We ran PBEsol on Al substituting for Pd in TaPd2 (Immm) (1 in 18) and found that its substitutional energy is -0.1 eV.
When a neutral Ti vacancy defect in Al2 Ba1 O8 Ti2 (No. 147) (26-atom host supercell, chemical potentials taken from the elemental phases) is calculated with PBEsol, the defect formation enthalpy ΔHf is 16.2 eV.
When a (001)-oriented surface of Mg1 O6 V2 (No. 15) (film 10.8 angstroms in thickness) is calculated with r²SCAN, the E_vac − E_CBM is 5.5 eV.
We ran HSE12 on Cu1 Ge2 La1 Ni1 (No. 67) and found that its density of states within about 0.4 eV of the Fermi energy is 0.288 states/eV per atom.
We ran optPBE-vdW on Sn substituting for Bi in Sc4ZrNi2Bi (Fmmm) (1 in 4) and found that its density of states within about 0.4 eV of the Fermi energy is 1.132 states/eV per atom.
We ran r²SCAN+D3(BJ)-ATM on a (11-20)-oriented surface of O6 Sn1 Ti2 (No. 162) (film 10.0 angstroms in thickness) and found that its specific surface energy is 1.4 J/m².
We ran LDA on Ti3Cu4Al2 (P-3m1) and found that its density of states within about 0.2 eV of the Fermi energy is 0.643 states/eV per atom, its spin polarization P close to the Fermi level is 25.49 % and its largest local magnetic moment (spin contribution) is 0.535 μ_B.
We ran PET-OMat-S (machine-learned potential) on neutral vanadium on the Ag site in Ag3 Se4 V1 (No. 215) (32-atom host supercell, chemical potentials taken from the elemental phases) and found that its defect formation enthalpy ΔHf is -0.8 eV.
We ran SOGGA on a (10-10)-oriented surface of Ga1 Hf6 P2 (No. 189) (film 12.3 angstroms in thickness) (remark: doubtful: it includes the strain energy of another functional's geometry) and found that its specific surface energy is 2.1 J/m².
When a substitutional Re impurity at the Ag site in Ag1 C1 N1 O1 (No. 11) (1 out of 8) is calculated with r²SCAN, the total magnetization of the cell is 4 μ_B.
We ran HSE06 on the (10-10) surface of Hf3Rh2PdAl3 (P-62m) (18.5 Å film) and found that its vacuum work function is 4.1 eV.
We ran r²SCAN on a neutral vanadium vacancy defect (next to 5 C and 1 N) in C3 N3 Ti4 V2 (No. 99) (48-atom host supercell, chemical potentials taken from the elemental phases) and found that its defect formation enthalpy ΔHf is 4.9 eV.